According to HISS, a mercury-for-aluminum substitution in α-Al2O3 (R-3c) (total magnetic moment 1 μB for q = -2 and 0 μB for q = -3) (remark: such values missed their lab check) has a Franck–Condon relaxation energy in charge state -2 after a vertical transition from charge state -3 of 1.51 eV, a S (q = -2, from the q = -3 geometry) of 30, an effective harmonic phonon energy of the q = -2 potential energy curve in the -2/-3 configuration coordinate diagram of 42 meV, a Franck–Condon relaxation energy in charge state -3 after a vertical transition from charge state -2 of 1.43 eV, a S (q = -3, from the q = -2 geometry) of 29 and an effective harmonic phonon energy of the q = -3 potential energy curve in the -2/-3 configuration coordinate diagram of 40 meV.

According to HSE06 hybrid DFT, vanadium (V, which isn't a vacancy) on Si's site next to a vacancy of C in 4H-SiC (P63mc) (on the hexagonal site of C and the hexagonal site of Si, net spin 1 μB at charge +2 and 2 μB at charge +1, in a metastable form at charge +2) (remark: such values missed their lab check) has a Franck–Condon relaxation energy in charge state +2 after a vertical transition from charge state +1 of 0.35 eV, a S (q = +2, from the q = +1 geometry) of 6.1, an effective harmonic phonon energy of the q = +2 potential energy curve in the +2/+1 configuration coordinate diagram of 48 meV, a Franck–Condon relaxation energy in charge state +1 after a vertical transition from charge state +2 of 0.36 eV, a S (q = +1, from the q = +2 geometry) of 6.3 and an effective harmonic phonon energy of the q = +1 potential energy curve in the +2/+1 configuration coordinate diagram of 48 meV.

According to HSE06 hybrid DFT, a bismuth-for-gallium substitution in monoclinic Ga2O3 (at the Ga site with 6 O neighbors (average distance 2.00 Å), spin moment 0 μB in the +2 charge state and 1 μB in the +1 charge state) (remark: such values missed their lab check) has a Franck–Condon relaxation energy in charge state +2 after a vertical transition from charge state +1 of 1.19 eV, a S (q = +2, from the q = +1 geometry) of 24, an effective harmonic phonon energy of the q = +2 potential energy curve in the +2/+1 configuration coordinate diagram of 44 meV, a Franck–Condon relaxation energy in charge state +1 after a vertical transition from charge state +2 of 1.24 eV, a S (q = +1, from the q = +2 geometry) of 27 and an effective harmonic phonon energy of the q = +1 potential energy curve in the +2/+1 configuration coordinate diagram of 41 meV.

According to DD-r²SCAN, an oxygen divacancy in monoclinic HfO2 (P21/c) (first O site 4-coordinate by Hf, mean 2.20 Å, second O site 4-coordinate by Hf, mean 2.20 Å, spin-only moments 0 μB (charge 0) and 1 μB (charge -1), charge 0 in a higher-lying local minimum) (remark: such values missed their lab check) has a Franck–Condon relaxation energy in charge state 0 after a vertical transition from charge state -1 of 0.75 eV, a S (q = 0, from the q = -1 geometry) of 22, an effective harmonic phonon energy of the q = 0 potential energy curve in the 0/-1 configuration coordinate diagram of 25 meV, a Franck–Condon relaxation energy in charge state -1 after a vertical transition from charge state 0 of 0.71 eV, a S (q = -1, from the q = 0 geometry) of 21 and an effective harmonic phonon energy of the q = -1 potential energy curve in the 0/-1 configuration coordinate diagram of 25 meV.

According to HSE06 hybrid DFT, a defect pair of an aluminum-for-zirconium substitution and hydrogen in an interstitial position in ZrHfO4 (Pc) (total magnetic moment 1 μB for q = -1 and 0 μB for q = -2, metastable configuration at q = -2) (remark: one charge is never the lowest (negative U); from an extrapolated curve; such values missed their lab check) has a Franck–Condon relaxation energy in charge state -2 after a vertical transition from charge state -1 of 0.80 eV and a S (q = -2, from the q = -1 geometry) of 21.

At the HISS level, a defect pair of arsenic on a lattice site and a silicon self-interstitial in diamond cubic Si (total magnetic moment 0 μB for q = +1 and 1 μB for q = 0) (remark: it has rearranged away from the named sites; such values missed their lab check) shows a Franck–Condon relaxation energy in charge state +1 after a vertical transition from charge state 0 of 0.29 eV and a Franck–Condon relaxation energy in charge state 0 after a vertical transition from charge state +1 of 0.44 eV.